DFT results

Q: What does HSEsol give for Ti$_{2}$Zr$_{2}$BiSb (space group Cmcm, No. 63) (remark: doubtful: the cell and its end members may not have kept one structure)?
A: The energy of mixing ΔE$_{mix}$ (reference states: TiZrBi and TiZrSb, both in space group I4/mmm) is 3.718 meV/atom.

Task: estimate the PET-OMat-S (machine-learned potential) result for Ti$_{4}$Zr$_{4}$BiSb$_{3}$ (space group Amm2, No. 38) (remark: doubtful: the cell and its end members may not have kept one structure).
Answer: energy of mixing ΔE$_{mix}$ (reference states: TiZrBi and TiZrSb, both in space group I4/mmm) 4.676 meV/atom